DFT results

Within r2SCAN ΔSCF on r2SCAN+rVV10 geometries, a surface Ru atom (bonded to H, 6 Al and 4 Ru; level with the adsorbate-free surface's top heavy atom; one of 2 alike) beside intact adsorbed Ti(NMe2)4 on bare RuAl(110) (coverage 1.00 per nm²) (remark: its lab check passed, but had no case like this; its calibration, in a metal, may not carry over) is found to have a binding energy of the Ru 3d5/2 photoemission line (zero at the Fermi level, calibrated using one measured line) of 278.52 eV.

Within RPBE ΔSCF on r2SCAN+rVV10 geometries, a surface Ru atom (bonded to 9 Ru, and to F of the adsorbate; 1.2 Å below the adsorbate-free surface's top heavy atom; one of 2 alike) beside intact adsorbed WF6 on O(2×2)/Ru(0001) surface with hcp-site O at 1/4 ML coverage (coverage 0.99 per nm²) (remark: its lab check passed, but had no case like this; partly dissociated, with a bond stretched by over 18%; a bond of the surface opens) is found to have a binding energy of the Ru 3d5/2 photoemission line (zero at the Fermi level, calibrated using one measured line) of 279.89 eV and a Ru 3d5/2 chemical shift referenced to the substrate's own Ru 3d5/2 line of -0.10 eV.